Simulation summary

gaseous Au(PMe3)⁺, singlet, cation of: (trimethylphosphine)gold; ωB97X-D3(BJ); Hirshfeld charge of the gold atom: 0.36 e; Hirshfeld charge on the trimethylphosphine ligand: 0.64 e
V(NMe2)4 adsorbed on α-cristobalite SiO2(101) with 4.9 single silanols per nm², coverage 0.61 per nm², intact; r²SCAN+rVV10 (remark: at best metastable, as a reacted form is lower in r2SCAN+rVV10); deformation energy of the surface: 0.22 eV; adsorbate deformation energy: 0.10 eV; ΔE_int of the deformed adsorbate and slab: -1.29 eV; non-local dispersion part of the adsorption energy: -0.44 eV